First-principles data

orthorhombic CuGe3 [Cmcm] | DFT-r2SCAN | ρ 6.15 g/cm³ | E_hull (compound itself excluded from the hull) 321 meV/atom | energy of cohesion 3.56 eV atom⁻¹ | density of states at the Fermi level 0.20 per eV per atom
cubic Cu3YO3 [Im-3] | DFT-r2SCAN | ρ 5.91 g/cm³ | E_hull (compound itself excluded from the hull) 88 meV/atom | energy of cohesion 5.10 eV atom⁻¹
Ba2LuO3(O2) [Pmn21] | DFT-r2SCAN | ρ 6.48 g/cm³ | E_hull (compound itself excluded from the hull) 64 meV/atom | energy of cohesion 5.50 eV atom⁻¹
tetragonal CuAgCaCl4 [P42/mnm] | DFT-r2SCAN | ρ 3.51 g/cm³ | E_hull (compound itself excluded from the hull) 37 meV/atom | energy of cohesion 3.50 eV atom⁻¹